SnGeSeTe (Pmm2), biaxial ε∥ = +1.5%, (001) plane by DFT (r2SCAN) → lowest Γ-point phonon frequency excluding acoustic modes (imaginary reported as negative) -40.07 cm-1